Relaxed structures from a DFT study of these cases:
- Al on Ga's site with added H near the interface of amorphous Al2O3 on amorphous InGaZnO4
- Al on Ga's site near the interface of amorphous Al2O3 on amorphous InGaZnO4

They can include metastable forms and reference structures, such as a clean host or a free molecule. Learned potentials proposed many of the starting structures, and made any amorphous part.

A periodic cell (Al53Ga19In20O158Zn20), relaxed in HSE06:
270
Lattice="11 0 0 0 11 0 0 0 25.6374" pbc="T T T"
O 7.559 9.464 0.235
O 0.256 9.898 0.225
Ga 8.315 3.735 0.307
In 2.585 3.951 0.485
O 5.693 7.181 0.639
Zn 6.881 0.229 0.671
Zn 3.548 0.549 0.671
In 9.398 9.071 1.043
Ga 5.687 5.291 1.075
O 8.979 5.319 1.074
In 10.95 6.127 1.14
In 3.577 7.51 1.061
O 1.388 7.701 1.11
O 5.83 3.153 1.224
O 3.838 5.386 1.297
O 3.026 2.209 1.627
O 9.111 2.676 1.607
Zn 0.017 2.874 1.615
O 3.335 9.801 1.572
O 0.392 0.94 1.72
Zn 1.458 9.64 1.815
O 0.919 4.475 2.183
O 5.743 0.366 2.304
O 9.657 7.529 2.515
O 8.8 10.563 2.482
Al 5.816 2.099 2.596
O 6.385 5.566 2.852
Zn 8.443 5.795 2.926
Ga 10.369 0.288 3.081
O 4.298 7.705 3.067
Ga 2.857 2.02 3.427
In 4.277 9.891 3.443
Zn 8.847 2.857 3.508
O 0.41 9.719 3.486
O 7.152 2.047 3.736
O 1.077 6.717 3.707
O 4.638 2.642 3.828
Ga 10.752 7.969 3.943
Zn 5.001 4.666 3.96
Ga 1.363 4.873 3.96
O 2.909 0.348 4.123
In 7.394 10.925 4.127
O 9.296 4.545 4.261
Zn 2.895 7.116 4.266
In 6.017 7.338 4.277
O 1.66 3.006 4.367
O 6.044 9.4 4.362
O 10.111 1.454 4.48
O 3.223 5.175 4.556
O 7.889 6.908 5.006
Zn 1.616 10.175 5.025
O 2.98 8.831 5.125
Ga 5.688 2.406 5.493
O 6.168 4.199 5.512
O 8.744 10.081 5.51
Zn 0.127 2.964 5.667
O 10.622 8.114 5.736
O 6.586 0.896 5.922
O 0.858 4.914 5.876
In 8.237 5.012 5.949
O 5.06 6.848 6.116
In 2.785 4.034 6.364
In 9.777 0.544 6.492
O 4.13 2.319 6.566
In 8.651 8.234 6.566
Zn 0.278 6.545 6.714
O 0.829 10.739 6.721
In 3.871 8.302 6.931
O 9.733 2.604 7.035
Zn 2.734 0.942 7.109
O 1.488 2.542 7.187
O 4.166 10.4 7.289
Zn 5.628 5.406 7.382
O 9.389 6.312 7.362
O 1.73 7.7 7.611
In 6.377 10.83 7.658
O 7.426 4.441 7.779
O 7.056 8.822 7.8
Ga 0.822 9.314 7.921
O 3.989 4.492 7.989
O 8.44 0.429 8.151
In 8.088 2.566 8.507
O 6.082 1.895 8.647
Ga 4.413 2.723 8.553
O 10.137 9.068 8.656
In 0.244 3.026 8.814
Zn 8.557 5.519 9.008
O 4.199 8.334 9.022
O 3.337 1.174 9.105
Ga 3.893 10.23 9.181
O 5.912 6.118 9.276
O 1.984 9.778 9.346
O 10.971 1.099 9.55
O 9.438 3.799 9.632
Zn 2.255 7.6 9.579
In 6.296 8.146 9.639
O 5.705 10.388 9.779
O 1.661 3.908 10.02
In 9.371 10.932 9.989
Zn 1.674 0.518 10.144
O 8.326 7.064 10.223
Ga 9.987 7.913 10.154
O 4.511 3.444 10.367
Ga 4.703 5.302 10.378
O 0.486 6.933 10.402
Zn 6.141 1.239 10.553
O 8.092 1.508 10.589
O 3.222 6.437 10.768
Ga 2.863 3.034 11.19
O 9.744 9.379 11.316
In 1.187 5.332 11.614
O 2.179 1.427 11.72
In 9.193 2.847 11.743
O 3.38 9.366 11.867
O 5.445 5.938 12.035
Zn 7.545 6.275 11.975
Ga 4.224 7.525 11.991
O 5.892 8.491 11.958
O 5.261 1.218 12.24
O 10.941 3.7 12.267
O 8.114 4.52 12.404
Zn 4.99 10.334 12.424
O 2.843 4.272 12.515
O 10.133 1.094 12.8
Ga 0.956 1.273 13.075
Ga 9.792 8.939 13.115
O 8.296 7.758 13.216
Zn 4.353 4.905 13.447
O 0.542 8.28 13.44
Ga 2.286 9.113 13.352
O 3.271 7.356 13.528
Ga 5.939 2.038 13.7
O 0.598 5.615 13.658
O 7.789 2.185 13.787
Ga 6.684 8.436 13.77
O 1.541 10.754 13.934
O 5.875 3.84 14.029
Al 0.06 3.999 14.054
Al 7.757 4.058 14.068
O 6.242 10.184 14.084
O 1.023 2.547 14.345
O 9.487 9.936 14.606
Al 0.651 6.982 14.667
In 9.306 1.067 14.797
O 9.448 3.818 14.85
O 7.476 5.576 15.05
O 3.11 9.228 15.127
O 5.749 7.604 15.23
Al 3.649 7.505 15.341
O 5.32 1.45 15.383
O 4.134 5.697 15.363
O 10.203 7.234 15.62
Al 1.951 10.438 15.677
Al 6.186 10.93 15.683
Al 5.837 5.682 15.834
O 1.98 6.772 15.76
O 3.082 3.406 15.858
Al 1.412 2.529 16.097
O 0.675 4.269 16.128
Al 2.458 5.05 16.106
Al 8.64 6.49 16.072
Al 9.834 8.971 16.063
O 7.825 0.316 16.227
O 2.246 1.002 16.326
Al 4.604 2.759 16.427
O 8.194 8.246 16.379
O 0.466 9.663 16.389
O 10.534 1.876 16.457
Al 9.835 3.577 16.67
O 5.756 4.097 16.787
O 5.535 9.749 16.805
Al 6.514 8.214 16.939
O 8.085 2.806 17.25
O 8.935 5.14 17.208
O 3.965 7.663 17.303
O 6.664 6.386 17.368
Al 7.292 4.317 17.63
O 2.728 10.162 17.703
Al 7.904 1.152 17.781
O 4.3 1.93 17.939
O 2.527 5.215 17.875
Al 4.191 9.31 17.852
O 1.54 2.577 18.076
Al 0.984 9.58 18.099
Al 2.636 1.055 18.156
Al 2.737 6.878 18.344
O 10.323 3.511 18.507
Al 1.15 4.307 18.636
O 1.377 7.946 18.578
O 10.195 9.091 18.58
O 6.491 0.535 18.654
Al 10.892 1.791 18.657
O 6.73 8.487 18.721
O 0.87 0.204 18.843
O 9.331 0.812 18.758
O 0.117 5.747 18.905
Al 9.458 5.047 19.217
Al 7.205 6.777 19.152
O 7.464 4.741 19.339
O 8.942 6.83 19.334
Al 10.694 7.436 19.287
Al 5.122 1.508 19.479
O 4.549 9.348 19.636
Al 9.484 10.303 19.661
Al 6.38 9.965 19.795
O 3.341 0.885 19.892
O 3.47 6.737 19.951
O 1.879 4.244 20.346
O 5.956 6.386 20.362
O 0.453 1.915 20.458
O 5.985 2.803 20.462
O 7.994 10.166 20.505
Al 0.971 0.198 20.728
Al 4.85 7.764 20.74
Al 6.154 4.623 20.799
O 5.572 0.354 20.884
O 9.765 4.705 20.947
O 2.062 9.756 20.856
Al 3.752 10.467 20.945
O 0.103 7.473 21.012
Al 2.953 5.473 21.059
O 10.438 10.376 21.094
Al 1.307 3.001 21.478
O 6.199 8.787 21.455
O 4.375 4.569 21.647
Al 6.596 1.665 21.821
Al 0.057 5.775 21.808
Al 1.661 8.167 21.773
O 3.616 8.24 22.005
Al 7.592 9.617 22.131
O 8.26 2.342 22.25
O 1.826 6.28 22.15
O 7.184 4.848 22.319
Al 8.871 4.195 22.394
O 0.997 0.465 22.54
O 2.692 2.454 22.512
O 0.44 3.978 22.632
O 3.862 10.93 22.75
Al 4.149 3.36 22.924
Al 10.604 10.236 22.875
O 6.996 0.104 23.004
O 9.052 9.067 22.988
O 5.611 2.389 23.135
O 9.787 5.932 23.087
Al 2.466 0.847 23.308
O 0.761 8.851 23.273
O 5.035 6.444 23.611
Al 4.149 7.909 23.63
Al 6.577 5.745 23.73
Al 5.35 10.832 23.718
Al 9.278 7.453 23.757
Al 8.69 1.713 23.865
O 9.985 0.521 24.175
O 9.311 3.536 24.198
O 7.584 7.15 24.2
O 5.367 9.126 24.234
Al 0.099 3.915 24.322
O 4.069 3.473 24.691
O 2.83 8.042 24.758
O 2.139 0.516 24.963
Al 5.715 2.637 25.05
Al 1.041 8.387 25.005
O 6.681 4.592 25.128
O 5.188 0.802 25.205
O 7.504 1.954 25.183
O 0.999 5.113 25.217
O 10.264 7.654 25.221
Al 6.552 8.212 25.188
O 0.571 2.552 25.322
Al 0.431 0.729 25.487

A periodic cell (Al53Ga19In20O158Zn20, charge -1, net moment 1 μB), relaxed in HSE06:
270
Lattice="11 0 0 0 11 0 0 0 25.6374" pbc="T T T"
O 7.56 9.465 0.221
O 0.264 9.897 0.201
Ga 8.312 3.741 0.302
In 2.576 3.95 0.479
O 5.685 7.172 0.618
Zn 6.895 0.233 0.681
Zn 3.562 0.551 0.684
In 9.401 9.075 1.036
Ga 5.68 5.283 1.069
O 8.968 5.327 1.063
In 10.944 6.127 1.15
In 3.57 7.51 1.063
O 1.383 7.701 1.101
O 5.818 3.154 1.209
O 3.831 5.386 1.28
O 3.021 2.214 1.623
O 9.112 2.68 1.589
Zn 0.017 2.871 1.614
O 3.331 9.794 1.559
O 0.389 0.936 1.705
Zn 1.453 9.643 1.808
O 0.922 4.473 2.172
O 5.712 0.374 2.278
O 8.788 10.578 2.446
O 9.655 7.533 2.505
Al 5.798 2.103 2.585
O 6.378 5.558 2.836
Zn 8.435 5.804 2.927
Ga 10.359 0.288 3.067
O 4.289 7.702 3.061
Ga 2.846 2.028 3.425
In 4.265 9.892 3.439
Zn 8.842 2.859 3.495
O 0.4 9.722 3.473
O 7.149 2.045 3.703
O 1.073 6.721 3.685
O 4.627 2.647 3.821
Ga 10.746 7.971 3.94
Zn 4.997 4.674 3.961
Ga 1.355 4.877 3.954
O 2.894 0.35 4.103
In 7.387 10.932 4.116
O 9.304 4.545 4.243
Zn 2.887 7.119 4.27
In 6.012 7.339 4.271
O 6.042 9.402 4.335
O 1.644 3.011 4.359
O 10.103 1.462 4.455
O 3.216 5.18 4.552
O 7.894 6.9 4.976
Zn 1.605 10.181 5.021
O 2.976 8.84 5.117
Ga 5.665 2.413 5.493
O 6.166 4.197 5.5
O 8.746 10.081 5.477
Zn 0.114 2.986 5.661
O 10.625 8.123 5.732
O 6.561 0.897 5.9
O 0.853 4.932 5.868
In 8.245 5.005 5.939
O 5.057 6.856 6.113
In 2.774 4.06 6.376
In 9.773 0.553 6.464
In 8.638 8.236 6.541
O 4.109 2.333 6.566
Zn 0.273 6.557 6.724
O 0.833 10.756 6.724
In 3.865 8.313 6.931
O 9.714 2.623 7.012
Zn 2.705 0.955 7.113
O 1.472 2.564 7.187
O 4.151 10.416 7.296
Zn 5.631 5.421 7.377
O 9.382 6.321 7.356
O 1.728 7.711 7.617
In 6.359 10.841 7.647
O 7.412 4.454 7.772
O 7.047 8.837 7.788
Ga 0.82 9.327 7.924
O 3.992 4.508 7.997
O 8.427 0.44 8.121
In 8.075 2.571 8.477
Ga 4.404 2.732 8.547
O 6.069 1.895 8.635
O 10.136 9.08 8.672
In 0.235 3.044 8.815
Zn 8.543 5.532 8.996
O 4.191 8.347 9.029
O 3.313 1.2 9.117
Ga 3.878 10.249 9.185
O 5.92 6.133 9.28
O 1.973 9.799 9.359
O 10.94 1.138 9.608
O 9.415 3.802 9.621
Zn 2.267 7.622 9.582
In 6.299 8.165 9.632
O 5.678 10.403 9.804
In 9.351 10.906 9.948
O 1.685 3.912 10.008
Zn 1.647 0.535 10.162
O 8.338 7.059 10.238
Ga 9.995 7.915 10.164
O 4.531 3.446 10.37
Ga 4.712 5.305 10.371
O 0.508 6.953 10.42
Zn 6.129 1.254 10.548
O 8.079 1.487 10.587
O 3.228 6.441 10.776
Ga 2.877 3.027 11.176
O 9.764 9.382 11.333
In 1.241 5.355 11.595
O 2.183 1.434 11.745
In 9.19 2.842 11.684
O 3.378 9.364 11.888
O 5.453 5.938 12.037
Zn 7.55 6.26 11.965
Ga 4.229 7.528 12.001
O 5.889 8.496 11.984
O 10.937 3.729 12.176
O 5.269 1.224 12.256
O 8.132 4.505 12.418
Zn 5.009 10.336 12.4
O 2.857 4.264 12.509
O 10.153 1.164 12.852
Ga 0.979 1.303 13.118
Ga 9.796 8.915 13.116
O 8.299 7.738 13.23
Zn 4.363 4.904 13.44
Ga 2.285 9.117 13.365
O 3.276 7.345 13.539
O 0.553 8.265 13.462
Ga 5.943 2.038 13.718
O 0.628 5.585 13.681
O 7.789 2.19 13.849
Ga 6.688 8.432 13.774
Al 0.004 3.987 13.921
O 5.877 3.843 14.036
O 1.533 10.765 13.958
Al 7.768 4.052 14.08
O 6.26 10.184 14.093
O 1.031 2.633 14.363
O 9.492 9.919 14.604
Al 0.665 6.961 14.679
In 9.305 1.046 14.811
O 9.487 3.871 14.858
O 7.477 5.565 15.061
O 3.101 9.22 15.137
O 5.751 7.599 15.238
Al 3.657 7.499 15.346
O 5.323 1.442 15.399
O 4.143 5.691 15.372
O 10.212 7.218 15.625
Al 1.947 10.432 15.697
Al 6.195 10.924 15.689
Al 5.842 5.67 15.843
O 1.989 6.756 15.777
O 3.081 3.399 15.88
Al 1.399 2.534 16.128
Al 2.496 5.05 16.143
Al 8.65 6.471 16.074
Al 9.835 8.956 16.06
O 7.835 0.288 16.246
O 2.237 1.004 16.332
O 10.533 1.876 16.429
Al 4.603 2.746 16.443
O 0.711 4.264 16.403
O 8.2 8.226 16.384
O 0.46 9.656 16.403
Al 9.85 3.571 16.687
O 5.755 4.084 16.797
O 5.539 9.745 16.809
Al 6.515 8.204 16.94
O 8.082 2.788 17.24
O 8.927 5.125 17.218
O 3.974 7.67 17.307
O 6.655 6.378 17.377
Al 7.293 4.296 17.635
O 2.723 10.157 17.705
Al 7.911 1.139 17.79
O 2.6 5.221 17.906
Al 4.195 9.315 17.855
O 4.296 1.913 17.951
O 1.534 2.534 18.123
Al 0.978 9.569 18.114
Al 2.631 1.042 18.172
Al 2.756 6.887 18.358
O 10.288 3.477 18.537
Al 1.125 4.318 18.504
O 1.381 7.935 18.581
O 10.193 9.074 18.591
O 6.494 0.525 18.659
Al 10.896 1.787 18.724
O 6.738 8.482 18.722
O 9.336 0.8 18.769
O 0.862 0.183 18.872
O 0.096 5.742 18.858
Al 9.456 5.03 19.224
Al 7.202 6.769 19.152
O 7.459 4.723 19.342
O 8.935 6.816 19.349
Al 10.69 7.417 19.283
Al 5.119 1.489 19.489
O 4.555 9.34 19.637
Al 9.49 10.291 19.671
Al 6.385 9.954 19.799
O 3.344 0.859 19.904
O 3.473 6.754 19.968
O 1.843 4.262 20.308
O 5.954 6.376 20.36
O 0.443 1.889 20.502
O 5.984 2.788 20.46
O 7.998 10.161 20.51
Al 0.972 0.175 20.754
Al 6.148 4.61 20.794
Al 4.857 7.755 20.753
O 5.578 0.338 20.89
O 2.057 9.733 20.852
O 9.769 4.694 20.951
Al 2.941 5.458 21.031
O 0.111 7.446 21.004
Al 3.75 10.437 20.96
O 10.436 10.358 21.109
Al 1.311 3.023 21.452
O 6.21 8.774 21.454
O 4.364 4.552 21.62
Al 6.595 1.654 21.822
Al 0.069 5.758 21.813
Al 1.663 8.15 21.773
O 3.627 8.268 22.006
O 1.844 6.276 22.15
Al 7.594 9.612 22.137
O 8.257 2.335 22.245
O 7.179 4.842 22.311
Al 8.863 4.19 22.392
O 2.686 2.448 22.49
O 1.009 0.421 22.561
O 0.463 3.988 22.631
O 3.865 10.931 22.754
Al 4.143 3.355 22.91
Al 10.604 10.218 22.89
O 6.995 0.098 23.006
O 9.05 9.058 22.995
O 5.607 2.39 23.126
O 9.789 5.926 23.085
Al 2.472 0.852 23.312
O 0.753 8.82 23.268
O 5.031 6.437 23.57
Al 4.15 7.905 23.629
Al 6.571 5.742 23.721
Al 5.351 10.827 23.723
Al 9.278 7.443 23.759
Al 8.692 1.713 23.863
O 9.982 0.519 24.171
O 9.312 3.535 24.183
O 7.58 7.144 24.192
O 5.369 9.119 24.23
Al 0.098 3.922 24.316
O 4.058 3.471 24.675
O 2.83 8.032 24.751
O 2.153 0.534 24.969
Al 5.71 2.637 25.041
Al 1.041 8.374 25.003
O 6.675 4.587 25.113
O 5.19 0.804 25.198
O 7.502 1.957 25.174
O 0.99 5.122 25.213
O 10.259 7.651 25.221
Al 6.555 8.21 25.186
O 0.568 2.555 25.31
Al 0.439 0.731 25.48

A periodic cell (Al53Ga19HIn20O158Zn20, net moment 1 μB), relaxed in r2SCAN:
271
Lattice="11 0 0 0 11 0 0 0 25.6374" pbc="T T T"
Ga 8.318 3.784 0.13
O 7.549 9.427 0.233
O 0.29 9.882 0.207
In 2.598 3.966 0.48
O 5.697 7.154 0.637
Zn 3.522 0.55 0.717
Zn 6.66 0.014 0.77
In 9.415 9.076 1.048
O 8.973 5.236 1.098
Ga 5.689 5.265 1.094
In 3.582 7.507 1.085
O 1.389 7.676 1.106
O 5.783 3.155 1.218
In 10.935 6.113 1.156
O 3.84 5.379 1.326
H 8.879 1.755 1.426
O 2.956 2.212 1.648
O 9.122 2.682 1.579
O 3.325 9.781 1.575
O 0.301 0.913 1.702
Zn 0.166 2.825 1.661
Zn 1.455 9.586 1.829
O 0.9 4.472 2.197
O 5.575 0.376 2.315
O 8.789 10.628 2.423
O 9.641 7.509 2.521
Al 5.798 2.104 2.596
O 6.402 5.536 2.856
Zn 8.43 5.794 2.943
Ga 10.383 0.232 3.142
O 4.308 7.691 3.09
Ga 2.861 2.034 3.468
O 0.407 9.68 3.492
In 4.248 9.88 3.487
O 7.245 1.971 3.561
Zn 8.878 2.864 3.646
O 1.084 6.716 3.694
O 4.653 2.645 3.853
Zn 5.008 4.691 3.995
Ga 1.341 4.875 3.983
Ga 10.729 7.928 3.978
O 2.867 0.351 4.139
O 9.364 4.565 4.242
In 7.417 10.921 4.165
Zn 2.901 7.107 4.298
In 6.048 7.331 4.3
O 1.623 3.007 4.37
O 6.057 9.403 4.372
O 10.12 1.457 4.483
O 3.219 5.168 4.57
O 7.94 6.896 5.014
O 2.983 8.833 5.136
Zn 1.6 10.159 5.056
O 6.213 4.177 5.497
O 8.804 10.083 5.496
Ga 5.621 2.429 5.567
Zn 0.137 2.974 5.701
O 10.66 8.12 5.771
O 6.578 0.934 5.896
O 0.844 4.937 5.897
In 8.302 4.992 5.985
O 5.057 6.822 6.125
In 2.769 4.103 6.432
In 9.791 0.569 6.536
O 4.068 2.342 6.596
In 8.675 8.248 6.616
O 0.852 10.764 6.747
Zn 0.292 6.552 6.779
O 9.67 2.677 6.994
In 3.888 8.303 6.961
Zn 2.677 0.94 7.133
O 1.462 2.572 7.216
O 4.145 10.418 7.32
Zn 5.659 5.438 7.408
O 9.41 6.308 7.41
O 1.748 7.695 7.63
In 6.338 10.851 7.658
O 7.402 4.47 7.807
O 7.014 8.833 7.783
Ga 0.814 9.307 7.926
O 4.012 4.529 8.048
O 8.407 0.44 8.15
In 8.061 2.584 8.514
O 6.045 1.898 8.619
Ga 4.378 2.731 8.581
O 10.106 9.057 8.627
In 0.227 3.091 8.844
Zn 8.518 5.546 9.047
O 3.298 1.194 9.124
O 4.19 8.342 9.069
Ga 3.864 10.24 9.233
O 5.934 6.14 9.296
O 1.948 9.785 9.37
O 10.913 1.131 9.517
Zn 2.26 7.612 9.601
O 9.413 3.834 9.657
In 6.313 8.183 9.669
O 5.678 10.421 9.83
O 1.706 3.918 10.027
In 9.32 10.944 10.013
Zn 1.61 0.543 10.118
O 8.32 7.095 10.247
Ga 9.994 7.921 10.154
O 4.544 3.427 10.402
Ga 4.706 5.297 10.359
O 0.497 6.941 10.399
Zn 6.087 1.296 10.552
O 8.035 1.542 10.587
O 3.21 6.413 10.78
Ga 2.884 3.015 11.213
O 9.778 9.389 11.322
In 1.224 5.347 11.618
O 2.167 1.409 11.703
In 9.177 2.866 11.727
O 3.396 9.364 11.826
O 5.447 5.936 12.037
Zn 7.538 6.295 11.978
Ga 4.237 7.519 11.98
O 5.909 8.495 11.972
O 5.207 1.237 12.244
O 10.954 3.694 12.248
O 8.122 4.55 12.413
Zn 5.021 10.337 12.369
O 2.843 4.237 12.559
O 10.109 1.082 12.763
Ga 0.931 1.278 13.043
Ga 9.81 8.951 13.121
O 8.319 7.756 13.236
Ga 2.298 9.123 13.314
Zn 4.362 4.907 13.438
O 0.559 8.28 13.43
O 3.269 7.362 13.514
Ga 5.93 2.046 13.688
O 0.614 5.61 13.674
O 7.785 2.192 13.775
Ga 6.704 8.448 13.772
O 1.533 10.759 13.897
O 5.875 3.849 14.037
Al 0.054 3.995 14.029
Al 7.755 4.067 14.068
O 6.267 10.204 14.063
O 0.988 2.529 14.348
O 9.507 9.94 14.623
Al 0.667 6.994 14.666
In 9.311 1.071 14.787
O 9.453 3.816 14.85
O 7.48 5.586 15.051
O 3.133 9.252 15.105
O 5.75 7.619 15.228
Al 3.664 7.525 15.325
O 5.323 1.457 15.378
O 4.139 5.71 15.353
O 10.23 7.245 15.637
Al 1.955 10.454 15.626
Al 6.193 10.939 15.664
O 3.081 3.411 15.836
Al 5.839 5.699 15.831
O 1.996 6.793 15.764
Al 1.419 2.529 16.091
Al 2.47 5.062 16.092
Al 8.664 6.498 16.052
Al 9.85 8.984 16.098
O 7.831 0.317 16.228
O 0.684 4.27 16.163
O 2.258 1.001 16.312
Al 4.608 2.772 16.409
O 8.2 8.247 16.372
O 0.5 9.673 16.372
O 10.543 1.873 16.483
Al 9.843 3.584 16.671
O 5.753 4.11 16.785
O 5.55 9.766 16.802
Al 6.524 8.226 16.934
O 8.081 2.813 17.247
O 8.938 5.15 17.203
O 3.987 7.682 17.303
O 6.653 6.4 17.378
Al 7.291 4.329 17.624
O 2.755 10.179 17.73
Al 7.904 1.158 17.777
O 4.305 1.94 17.924
O 2.559 5.22 17.866
Al 4.215 9.327 17.856
Al 2.651 1.056 18.146
O 1.554 2.572 18.077
Al 1.016 9.59 18.079
Al 2.759 6.886 18.333
O 10.323 3.508 18.508
O 10.192 9.091 18.52
Al 10.892 1.789 18.639
Al 1.164 4.312 18.603
O 1.393 7.952 18.56
O 6.492 0.541 18.663
O 6.758 8.514 18.722
O 0.869 0.203 18.842
O 9.325 0.811 18.762
O 0.126 5.747 18.878
Al 7.221 6.798 19.143
Al 9.47 5.043 19.219
O 7.471 4.753 19.335
O 8.957 6.837 19.341
Al 10.711 7.436 19.254
Al 5.117 1.516 19.462
O 4.578 9.367 19.649
Al 9.492 10.289 19.638
Al 6.4 9.985 19.797
O 3.377 0.883 19.895
O 3.485 6.752 19.951
O 1.889 4.25 20.326
O 5.971 2.84 20.415
O 5.975 6.416 20.365
O 0.45 1.911 20.461
O 8.012 10.162 20.513
Al 0.961 0.199 20.728
Al 6.162 4.652 20.771
Al 4.861 7.778 20.75
O 2.061 9.763 20.842
O 5.625 0.381 20.922
O 9.779 4.678 20.944
Al 2.964 5.473 21.047
O 0.133 7.476 20.976
Al 3.745 10.455 20.955
O 10.445 10.347 21.079
Al 1.31 3.012 21.46
O 6.203 8.805 21.492
O 4.389 4.57 21.641
Al 6.581 1.742 21.747
Al 0.075 5.78 21.796
Al 1.672 8.164 21.756
O 3.623 8.281 21.998
O 1.851 6.289 22.146
Al 7.624 9.592 22.131
O 8.245 2.304 22.244
O 7.187 4.825 22.295
Al 8.88 4.157 22.395
O 2.697 2.438 22.484
O 0.994 0.44 22.554
O 0.482 3.994 22.632
O 3.872 10.931 22.755
Al 4.146 3.348 22.907
Al 10.617 10.197 22.863
O 9.818 5.98 23.043
O 9.071 9.044 22.984
O 7.11 0.101 23.102
O 5.604 2.348 23.12
Al 2.467 0.848 23.311
O 0.773 8.822 23.266
O 5.044 6.471 23.571
Al 4.15 7.931 23.624
Al 6.571 5.737 23.69
Al 5.369 10.849 23.711
Al 8.457 1.372 23.775
Al 9.289 7.444 23.76
O 9.936 0.442 24.161
O 9.315 3.677 24.159
O 7.593 7.121 24.191
O 5.383 9.139 24.235
Al 0.093 3.915 24.314
O 4.066 3.458 24.674
O 2.843 8.043 24.761
O 2.144 0.548 24.974
Al 1.053 8.361 25.001
Al 5.716 2.638 25.06
O 6.641 4.582 25.088
O 5.193 0.793 25.217
O 7.523 1.994 25.175
O 1.008 5.108 25.219
O 10.257 7.64 25.236
Al 6.549 8.171 25.172
O 0.496 2.53 25.322
Al 0.41 0.706 25.461
